Computed values

According to MS0, Ti3WHfC5 (space group R3m) (at 2 GPa) has a volume of 10.5 Å³ per atom.
According to DFT (PBEsol), CaPO3 (space group R-3) has a volume of 10.2 Å³ per atom.
According to r²SCAN50, ordered ZnS0.5Te0.5 (space group I-42d) has a volume of 23.6 Å³ per atom.
According to DFT (PBEsol), Ru8Ag (space group I4/mmm) has a volume of 14.1 Å³ per atom.
At the r2SCAN meta-GGA level, IrF4 (space group Fdd2) (at 5 GPa) shows a volume of 11.6 Å³ per atom.
At the DFT (PBEsol) level, Al3Cu6Eu2Ba (space group C2/m) shows a volume of 20.2 Å³ per atom.
At the PBEsol+U level, CaNiCl6 (space group R-3) shows a volume of 21.4 Å³ per atom.
According to vdW-DF-C09, NiPd2Fe (space group P2/m) has a volume of 13.0 Å³ per atom.